[GGA-PBE] O4ScV [No. 181]: density = 2.10 g/cm³, energy above competing phases = 46 meV/atom, cohesive energy = 6.51 eV/atom; vs experimental value: O4ScV (I41/amd): density 3600 kg/m³, or 3.6 g/cm³
[r2SCAN+U] CsCoO2 [Cmce]: density = 4.81 g/cm³, energy above competing phases = -24 meV/atom
[GGA-PBE] CoHf2O5 [No. 63]: density = 7.58 g/cm³, energy above competing phases = 121 meV/atom, cohesive energy = 6.88 eV/atom
[r2SCAN+U] Br6FeZr [No. 15]: density = 4.10 g/cm³, energy above competing phases = -1 meV/atom
[r²SCAN] Al6Ca2Na [No. 141]: density = 2.33 g/cm³, energy above competing phases = 4 meV/atom, cohesive energy = 3.21 eV/atom, states at Fermi level = 0.53 per eV per atom
[GGA-PBE] B4H2U2Zr [No. 166]: density = 10.77 g/cm³, energy above competing phases = 52 meV/atom, cohesive energy = 5.93 eV/atom, states at Fermi level = 0.60 per eV per atom
[r²SCAN] K2Pt [No. 194]: density = 5.09 g/cm³, cohesive energy = 2.48 eV/atom
[r2SCAN+rVV10] AsAuBiCs [No. 36]: density = 7.27 g/cm³, cohesive energy = 2.88 eV/atom, states at Fermi level = 0.059 per eV per atom
[GGA-PBE] Ga2Ge4Mn6Nb [No. 191]: density = 7.75 g/cm³, energy above competing phases = 18 meV/atom, cohesive energy = 4.07 eV/atom, states at Fermi level = 0.43 per eV per atom
[r²SCAN] MnAl2Te4 [I-42m]: density = 4.60 g/cm³, energy above competing phases = 11 meV/atom, cohesive energy = 3.35 eV/atom
[r2SCAN+rVV10] KScTe2 [No. 194]: density = 4.40 g/cm³, energy above competing phases = 6 meV/atom, cohesive energy = 4.01 eV/atom
[r2SCAN+rVV10] Al3F13K2Tl2 [No. 10]: density = 4.85 g/cm³, energy above competing phases = 23 meV/atom, cohesive energy = 4.85 eV/atom
[r²SCAN] Be3CoMo2 [No. 194]: density = 7.16 g/cm³, energy above competing phases = -7 meV/atom, cohesive energy = 4.82 eV/atom, states at Fermi level = 0.31 per eV per atom
[r2SCAN+U] Cs2NiO4 [No. 15]: density = 4.10 g/cm³
[r²SCAN] Cs2NiSb2 [Pmma]: density = 4.56 g/cm³, energy above competing phases = 66 meV/atom, cohesive energy = 2.65 eV/atom
[r²SCAN] C2Na2O4 [No. 14]: density = 2.39 g/cm³, energy above competing phases = 13 meV/atom, cohesive energy = 5.24 eV/atom
[GGA-PBE] F7Gd2Rb [No. 127]: density = 5.00 g/cm³, energy above competing phases = 44 meV/atom, cohesive energy = 5.41 eV/atom
[r²SCAN] As2Ni4Sc [No. 136]: density = 7.75 g/cm³, energy above competing phases = -22 meV/atom, cohesive energy = 4.66 eV/atom, states at Fermi level = 0.62 per eV per atom
[r2SCAN+U] Cr10O16Sr3 [No. 25]: density = 4.85 g/cm³, energy above competing phases = 37 meV/atom, states at Fermi level = 0.02 per eV per atom
[r2SCAN+U] Ni2O5Sr2 [No. 38]: density = 5.23 g/cm³, energy above competing phases = 162 meV/atom
[r2SCAN+U] Fe3Li4O8 [No. 213]: density = 3.86 g/cm³, energy above competing phases = 60 meV/atom
[r2SCAN+U] As2CsFe2O7 [No. 1]: density = 4.46 g/cm³
[r2SCAN+D4] C5H4OS2Br2 [No. 15]: density = 2.41 g/cm³, energy above competing phases = 213 meV/atom
[r²SCAN] Ca3Ni5O12 [No. 146]: density = 4.77 g/cm³, energy above competing phases = 99 meV/atom, cohesive energy = 4.80 eV/atom
[GGA-PBE] TeTh [No. 221]: density = 10.44 g/cm³, energy above competing phases = -102 meV/atom, cohesive energy = 5.44 eV/atom, states at Fermi level = 0.49 per eV per atom; vs experimental value: density 10.61 g/cm³ (CsCl type, X-ray density)
[r²SCAN] O6TcV2 [No. 12]: density = 5.34 g/cm³, energy above competing phases = 11 meV/atom, cohesive energy = 5.93 eV/atom, states at Fermi level = 0.09 per eV per atom
[r²SCAN] Ba2CrO6Sb [No. 160]: density = 6.52 g/cm³, energy above competing phases = -17 meV/atom, cohesive energy = 5.22 eV/atom
[r²SCAN] B2Os2Y [No. 70]: density = 11.20 g/cm³, cohesive energy = 7.09 eV/atom, states at Fermi level = 0.30 per eV per atom
[r²SCAN] CoFeKO4 [No. 82]: density = 3.00 g/cm³, energy above competing phases = 54 meV/atom, cohesive energy = 4.59 eV/atom
[r2SCAN+U+rVV10] Cl11Mo3O3 [No. 1]: density = 2.92 g/cm³, energy above competing phases = 43 meV/atom
[r²SCAN] Al4As5In [No. 82]: density = 4.16 g/cm³, energy above competing phases = 2 meV/atom, cohesive energy = 3.69 eV/atom
[r2SCAN+rVV10] Au2P3 [No. 12]: density = 8.54 g/cm³, energy above competing phases = -56 meV/atom, cohesive energy = 3.80 eV/atom, states at Fermi level = 0.02 per eV per atom